Relaxed structures from a DFT study of W(CO)6 adsorbed on hydroxylated monoclinic HfO2(001), with 7.6 bridging OH per nm²

They can include metastable forms and reference structures, such as a clean host or a free molecule. Learned potentials proposed many of the starting structures, and made any amorphous part.

A slab (C6H16Hf32O78W), relaxed in r2SCAN+rVV10 with the first 36 atoms held:
133
Lattice="10.179 0 0 0 10.3684 0 0 0 32" pbc="T T F"
H 3.292 1.962 5
H 8.381 1.962 5.001
H 3.289 7.146 5
H 8.379 7.145 5
O 3.831 1.323 5.473
O 8.92 1.323 5.473
O 3.829 6.508 5.472
O 8.919 6.507 5.472
H 0.565 0.193 5.641
H 5.654 0.192 5.641
H 0.564 5.377 5.64
H 5.653 5.374 5.643
O 4.339 3.885 5.775
O 9.429 3.885 5.775
O 4.34 9.069 5.774
O 9.429 9.069 5.774
O 1.188 0.791 6.1
O 6.277 0.791 6.099
O 1.187 5.975 6.099
O 6.276 5.973 6.1
Hf 2.993 4.966 6.691
Hf 8.083 4.966 6.691
Hf 2.994 10.15 6.691
Hf 8.083 10.15 6.691
Hf 5.069 2.405 6.925
Hf 10.159 2.406 6.925
Hf 5.069 7.59 6.924
Hf 10.158 7.59 6.924
O 1.733 3.438 7.218
O 6.823 3.437 7.218
O 1.733 8.621 7.218
O 6.823 8.621 7.218
O 3.591 1.225 8.029
O 8.681 1.225 8.029
O 3.591 6.409 8.028
O 8.681 6.409 8.028
O 4.034 3.887 8.312
O 9.124 3.887 8.312
O 4.033 9.071 8.313
O 9.124 9.072 8.312
O 0.815 1.642 8.835
O 5.904 1.643 8.835
O 0.815 6.826 8.834
O 5.904 6.828 8.835
Hf 2.463 2.772 9.203
Hf 7.552 2.771 9.202
Hf 2.462 7.955 9.203
Hf 7.552 7.955 9.202
Hf 4.7 0.217 9.655
Hf 9.79 0.217 9.656
Hf 4.698 5.402 9.655
Hf 9.789 5.402 9.655
O 1.296 4.256 9.95
O 6.386 4.258 9.946
O 6.389 9.444 9.944
O 1.298 9.441 9.95
O 3.13 1.327 10.597
O 8.22 1.326 10.597
O 3.128 6.512 10.598
O 8.219 6.511 10.596
O 3.62 3.84 10.876
O 8.71 3.838 10.876
O 3.623 9.023 10.881
O 8.714 9.022 10.878
O 0.362 0.904 11.536
O 5.451 0.901 11.533
O 0.363 6.09 11.533
O 5.448 6.085 11.535
Hf 2.055 4.948 11.822
Hf 7.144 4.949 11.818
Hf 2.058 10.134 11.824
Hf 7.144 10.129 11.819
Hf 4.286 2.398 12.271
Hf 9.373 2.398 12.271
Hf 4.287 7.584 12.274
Hf 9.382 7.585 12.273
O 0.852 3.513 12.63
O 5.948 3.508 12.625
O 0.866 8.692 12.631
O 5.961 8.675 12.615
O 2.709 1.286 13.17
O 7.797 1.278 13.17
O 2.713 6.467 13.175
O 7.807 6.464 13.168
O 8.257 3.944 13.436
O 3.169 3.95 13.436
O 3.179 9.139 13.449
O 8.267 9.129 13.442
O 4.99 1.766 14.259
O 10.073 1.762 14.273
O 5 6.941 14.274
O 10.096 6.939 14.273
Hf 1.671 2.758 14.543
Hf 6.76 2.758 14.539
Hf 1.685 7.946 14.55
Hf 6.767 7.934 14.538
Hf 3.74 0.227 14.805
Hf 8.838 0.209 14.79
Hf 3.748 5.393 14.796
Hf 8.845 5.39 14.785
O 5.58 4.402 15.336
O 0.48 9.574 15.34
O 5.589 9.602 15.294
O 0.484 4.395 15.352
O 2.332 1.264 15.701
O 7.457 1.263 15.71
O 2.399 6.472 15.722
O 7.503 6.464 15.712
H 6.219 10.261 15.664
H 1.107 5.005 15.799
H 6.199 5.014 15.786
H 1.096 10.207 15.772
O 2.932 3.827 15.987
O 8.017 3.826 15.991
O 2.944 9.029 16.012
O 8.01 9.012 16.001
H 8.582 3.188 16.433
H 3.493 8.358 16.428
H 8.599 8.353 16.38
H 3.474 3.194 16.465
O 4.815 1.579 17.299
O 5.461 7.625 17.714
C 5.342 0.949 18.104
O 9.095 0.383 18.194
C 5.796 8.527 18.333
C 8.064 0.138 18.619
W 6.239 10.154 19.498
C 4.438 9.887 20.436
C 6.565 1.42 20.692
C 7.158 8.92 20.866
O 3.433 9.752 20.962
O 6.728 2.334 21.356
O 7.668 8.226 21.614

A slab (C6H16Hf32O78W), relaxed in r2SCAN+rVV10 with the first 36 atoms held:
133
Lattice="10.179 0 0 0 10.3684 0 0 0 32" pbc="T T F"
H 3.292 1.962 5
H 8.381 1.962 5.001
H 3.289 7.146 5
H 8.379 7.145 5
O 3.831 1.323 5.473
O 8.92 1.323 5.473
O 3.829 6.508 5.472
O 8.919 6.507 5.472
H 0.565 0.193 5.641
H 5.654 0.192 5.641
H 0.564 5.377 5.64
H 5.653 5.374 5.643
O 4.339 3.885 5.775
O 9.429 3.885 5.775
O 4.34 9.069 5.774
O 9.429 9.069 5.774
O 1.188 0.791 6.1
O 6.277 0.791 6.099
O 1.187 5.975 6.099
O 6.276 5.973 6.1
Hf 2.993 4.966 6.691
Hf 8.083 4.966 6.691
Hf 2.994 10.15 6.691
Hf 8.083 10.15 6.691
Hf 5.069 2.405 6.925
Hf 10.159 2.406 6.925
Hf 5.069 7.59 6.924
Hf 10.158 7.59 6.924
O 1.733 3.438 7.218
O 6.823 3.437 7.218
O 1.733 8.621 7.218
O 6.823 8.621 7.218
O 3.591 1.225 8.029
O 8.681 1.225 8.029
O 3.591 6.409 8.028
O 8.681 6.409 8.028
O 4.033 3.887 8.313
O 9.124 3.887 8.313
O 4.034 9.072 8.311
O 9.123 9.072 8.312
O 0.816 1.643 8.834
O 5.904 1.643 8.835
O 0.815 6.826 8.834
O 5.904 6.828 8.835
Hf 2.462 2.772 9.204
Hf 7.553 2.771 9.202
Hf 2.462 7.956 9.202
Hf 7.552 7.955 9.202
Hf 4.698 0.217 9.656
Hf 9.789 0.217 9.655
Hf 4.7 5.402 9.655
Hf 9.79 5.401 9.656
O 6.389 4.26 9.944
O 1.296 9.441 9.949
O 6.386 9.442 9.946
O 1.298 4.257 9.951
O 3.128 1.328 10.599
O 8.22 1.327 10.596
O 3.13 6.511 10.596
O 8.22 6.511 10.597
O 3.623 3.839 10.881
O 8.714 3.838 10.878
O 3.621 9.024 10.875
O 8.711 9.023 10.876
O 0.363 0.906 11.533
O 5.448 0.901 11.535
O 0.363 6.088 11.536
O 5.451 6.085 11.533
Hf 2.058 4.95 11.824
Hf 7.144 4.945 11.819
Hf 2.056 10.133 11.822
Hf 7.144 10.133 11.818
Hf 4.287 2.4 12.274
Hf 9.382 2.401 12.273
Hf 4.286 7.583 12.271
Hf 9.373 7.582 12.271
O 0.866 3.509 12.631
O 5.961 3.491 12.614
O 0.852 8.698 12.63
O 5.949 8.693 12.626
O 2.713 1.284 13.175
O 7.807 1.28 13.168
O 2.71 6.47 13.17
O 7.797 6.462 13.17
O 8.267 3.945 13.442
O 3.179 3.955 13.45
O 3.17 9.135 13.436
O 8.257 9.128 13.436
O 5.001 1.756 14.274
O 10.097 1.755 14.273
O 10.073 6.946 14.272
O 4.99 6.95 14.259
Hf 6.768 2.75 14.538
Hf 1.671 7.942 14.542
Hf 6.76 7.942 14.539
Hf 1.684 2.763 14.55
Hf 3.748 0.209 14.796
Hf 8.845 0.206 14.785
Hf 3.74 5.412 14.806
Hf 8.838 5.393 14.79
O 0.48 4.391 15.341
O 5.59 4.418 15.291
O 5.58 9.585 15.336
O 0.484 9.58 15.352
O 2.399 1.289 15.722
O 7.504 1.28 15.712
H 6.22 5.077 15.663
O 2.329 6.447 15.699
O 7.459 6.448 15.711
H 1.097 5.026 15.769
H 1.107 10.189 15.799
H 6.198 10.197 15.787
O 2.945 3.845 16.013
O 8.01 3.828 16.002
O 2.932 9.01 15.986
O 8.017 9.011 15.991
H 3.494 3.171 16.423
H 8.6 3.17 16.381
H 8.58 8.372 16.436
H 3.475 8.378 16.463
O 4.805 6.742 17.283
O 5.431 2.408 17.682
C 5.311 6.103 18.094
C 5.754 3.307 18.312
O 9.055 5.527 18.253
C 8.016 5.281 18.66
W 6.172 4.925 19.498
C 4.347 4.652 20.385
C 6.47 6.546 20.717
C 7.053 3.675 20.876
O 3.327 4.513 20.88
O 6.617 7.452 21.397
O 7.541 2.973 21.632

A slab (C6H16Hf32O78W), relaxed in r2SCAN+rVV10 with the first 36 atoms held:
133
Lattice="10.179 0 0 0 10.3684 0 0 0 32" pbc="T T F"
H 3.292 1.962 5
H 8.381 1.962 5.001
H 3.289 7.146 5
H 8.379 7.145 5
O 3.831 1.323 5.473
O 8.92 1.323 5.473
O 3.829 6.508 5.472
O 8.919 6.507 5.472
H 0.565 0.193 5.641
H 5.654 0.192 5.641
H 0.564 5.377 5.64
H 5.653 5.374 5.643
O 4.339 3.885 5.775
O 9.429 3.885 5.775
O 4.34 9.069 5.774
O 9.429 9.069 5.774
O 1.188 0.791 6.1
O 6.277 0.791 6.099
O 1.187 5.975 6.099
O 6.276 5.973 6.1
Hf 2.993 4.966 6.691
Hf 8.083 4.966 6.691
Hf 2.994 10.15 6.691
Hf 8.083 10.15 6.691
Hf 5.069 2.405 6.925
Hf 10.159 2.406 6.925
Hf 5.069 7.59 6.924
Hf 10.158 7.59 6.924
O 1.733 3.438 7.218
O 6.823 3.437 7.218
O 1.733 8.621 7.218
O 6.823 8.621 7.218
O 3.591 1.225 8.029
O 8.681 1.225 8.029
O 3.591 6.409 8.028
O 8.681 6.409 8.028
O 4.033 3.887 8.313
O 9.124 3.887 8.313
O 4.034 9.072 8.311
O 9.123 9.072 8.312
O 0.816 1.642 8.834
O 5.904 1.644 8.835
O 0.815 6.826 8.834
O 5.904 6.828 8.835
Hf 2.462 2.772 9.204
Hf 7.552 2.771 9.203
Hf 2.462 7.956 9.202
Hf 7.552 7.955 9.202
Hf 4.698 0.218 9.656
Hf 9.789 0.218 9.655
Hf 4.7 5.402 9.655
Hf 9.79 5.402 9.656
O 6.389 4.26 9.945
O 1.295 9.44 9.95
O 6.386 9.443 9.946
O 1.298 4.258 9.95
O 3.129 1.328 10.598
O 8.219 1.327 10.597
O 3.13 6.511 10.597
O 8.22 6.511 10.596
O 3.623 3.839 10.88
O 8.714 3.838 10.879
O 3.62 9.024 10.875
O 8.711 9.023 10.876
O 0.363 0.906 11.533
O 5.449 0.902 11.536
O 0.362 6.089 11.536
O 5.452 6.085 11.533
Hf 2.057 4.949 11.824
Hf 7.145 4.947 11.82
Hf 2.055 10.133 11.822
Hf 7.144 10.134 11.818
Hf 4.288 2.401 12.274
Hf 9.381 2.4 12.274
Hf 4.285 7.582 12.27
Hf 9.374 7.584 12.271
O 0.865 3.507 12.63
O 5.961 3.494 12.618
O 0.853 8.698 12.632
O 5.949 8.692 12.623
O 2.714 1.283 13.174
O 7.805 1.282 13.169
O 2.708 6.469 13.17
O 7.801 6.464 13.168
O 8.268 3.947 13.444
O 3.178 3.953 13.447
O 3.17 9.134 13.436
O 8.257 9.13 13.435
O 5 1.76 14.277
O 10.096 1.754 14.273
O 4.989 6.95 14.257
O 10.075 6.948 14.276
Hf 1.686 2.76 14.549
Hf 6.766 2.754 14.541
Hf 1.674 7.943 14.546
Hf 6.758 7.944 14.535
Hf 3.748 0.21 14.795
Hf 8.843 0.207 14.786
Hf 3.741 5.409 14.802
Hf 8.84 5.395 14.792
O 0.483 4.387 15.337
O 5.588 4.422 15.3
O 5.581 9.589 15.332
O 0.482 9.579 15.353
O 2.399 1.288 15.722
O 7.5 1.282 15.714
H 6.22 5.086 15.662
O 7.448 6.445 15.701
O 2.346 6.454 15.705
H 1.094 5.012 15.784
H 1.106 10.188 15.8
H 6.2 10.201 15.782
O 2.944 3.844 16.009
O 8.014 3.831 16.004
O 2.932 9.016 15.988
O 8.017 9.009 15.992
H 3.491 3.182 16.44
H 8.602 3.169 16.379
H 8.591 8.372 16.425
H 3.473 8.382 16.466
O 4.867 6.872 17.334
O 5.579 2.584 17.831
O 9.223 5.715 18.022
C 5.453 6.276 18.122
C 5.943 3.502 18.409
C 8.214 5.488 18.512
W 6.445 5.166 19.5
C 4.708 4.927 20.558
C 6.834 6.845 20.608
C 7.449 3.985 20.852
O 3.741 4.809 21.156
O 7.035 7.787 21.222
O 8.008 3.322 21.595

A slab (C6H16Hf32O78W), relaxed in r2SCAN+rVV10 with the first 36 atoms held:
133
Lattice="10.179 0 0 0 10.3684 0 0 0 32" pbc="T T F"
H 3.292 1.962 5
H 8.381 1.962 5.001
H 3.289 7.146 5
H 8.379 7.145 5
O 3.831 1.323 5.473
O 8.92 1.323 5.473
O 3.829 6.508 5.472
O 8.919 6.507 5.472
H 0.565 0.193 5.641
H 5.654 0.192 5.641
H 0.564 5.377 5.64
H 5.653 5.374 5.643
O 4.339 3.885 5.775
O 9.429 3.885 5.775
O 4.34 9.069 5.774
O 9.429 9.069 5.774
O 1.188 0.791 6.1
O 6.277 0.791 6.099
O 1.187 5.975 6.099
O 6.276 5.973 6.1
Hf 2.993 4.966 6.691
Hf 8.083 4.966 6.691
Hf 2.994 10.15 6.691
Hf 8.083 10.15 6.691
Hf 5.069 2.405 6.925
Hf 10.159 2.406 6.925
Hf 5.069 7.59 6.924
Hf 10.158 7.59 6.924
O 1.733 3.438 7.218
O 6.823 3.437 7.218
O 1.733 8.621 7.218
O 6.823 8.621 7.218
O 3.591 1.225 8.029
O 8.681 1.225 8.029
O 3.591 6.409 8.028
O 8.681 6.409 8.028
O 4.034 3.887 8.312
O 9.123 3.887 8.312
O 4.035 9.072 8.312
O 9.123 9.071 8.313
O 0.815 1.644 8.835
O 5.905 1.642 8.835
O 0.814 6.828 8.835
O 5.905 6.827 8.834
Hf 2.463 2.771 9.202
Hf 7.552 2.772 9.203
Hf 2.463 7.955 9.202
Hf 7.551 7.956 9.203
Hf 4.701 0.217 9.656
Hf 9.79 0.218 9.655
Hf 4.699 5.402 9.655
Hf 9.788 5.402 9.655
O 1.296 4.258 9.946
O 6.385 4.256 9.95
O 1.3 9.445 9.944
O 6.388 9.441 9.95
O 3.13 1.326 10.597
O 8.219 1.327 10.597
O 3.13 6.511 10.596
O 8.218 6.512 10.598
O 3.621 3.839 10.876
O 8.71 3.84 10.875
O 3.625 9.022 10.878
O 8.713 9.023 10.881
O 0.362 0.901 11.534
O 5.452 0.904 11.536
O 0.359 6.085 11.535
O 5.453 6.09 11.533
Hf 2.054 4.949 11.818
Hf 7.145 4.949 11.822
Hf 2.055 10.129 11.819
Hf 7.148 10.134 11.824
Hf 4.283 2.398 12.271
Hf 9.376 2.399 12.271
Hf 4.293 7.585 12.273
Hf 9.376 7.584 12.274
O 0.859 3.509 12.626
O 5.941 3.513 12.63
O 0.872 8.675 12.614
O 5.956 8.692 12.631
O 2.708 1.278 13.17
O 7.799 1.286 13.17
O 2.718 6.464 13.168
O 7.802 6.468 13.175
O 3.167 3.944 13.436
O 8.259 3.951 13.436
O 3.178 9.129 13.442
O 8.269 9.139 13.45
O 4.983 1.762 14.272
O 10.079 1.766 14.259
O 5.007 6.939 14.273
O 10.09 6.94 14.274
Hf 1.671 2.758 14.539
Hf 6.761 2.758 14.542
Hf 1.678 7.934 14.538
Hf 6.774 7.946 14.55
Hf 3.749 0.209 14.79
Hf 8.83 0.227 14.806
Hf 3.756 5.39 14.785
Hf 8.838 5.393 14.796
O 0.49 4.401 15.336
O 0.501 9.602 15.293
O 5.57 9.574 15.34
O 5.574 4.396 15.352
O 2.367 1.262 15.71
O 7.42 1.263 15.7
O 2.414 6.464 15.712
O 7.489 6.473 15.722
H 1.13 10.262 15.663
H 1.109 5.014 15.786
H 6.197 5.005 15.799
H 6.186 10.209 15.769
O 2.928 3.826 15.991
O 8.021 3.826 15.986
O 2.922 9.012 16.002
O 8.035 9.029 16.013
H 3.493 3.188 16.434
H 3.511 8.353 16.379
H 8.583 8.357 16.427
H 8.564 3.194 16.465
O 9.897 1.561 17.293
O 0.369 7.614 17.705
C 0.242 0.933 18.102
O 3.995 0.383 18.207
C 0.702 8.515 18.328
C 2.963 0.133 18.628
W 1.136 10.14 19.499
C 9.512 9.86 20.428
C 1.444 1.404 20.699
C 2.056 8.906 20.866
O 8.506 9.718 20.95
O 1.595 2.317 21.368
O 2.567 8.213 21.615
